Computed values

We ran LAK on r2SCAN geometries on a Ga atom (bonded to 4 O; 3.16 Å from the defect) at an O vacancy holding one H (charge -1; as H on metal; the missing O was bonded to 2 In and 1 Zn; nearest metals In at 1.9 Å, In at 2.0 Å, In at 2.6 Å, Ga at 3.2 Å and Ga at 3.3 Å) in amorphous InGaZnO4 quenched at 270 K/ps (remark: such values missed their lab check; a learned potential made the glass; metals trap two of the electrons, and in HSE06 such forms are almost never as stable as charge +1; includes a lasting rearrangement of the glass) and found that its quadrupole coupling C_Q of ⁷¹Ga is -7.4 MHz.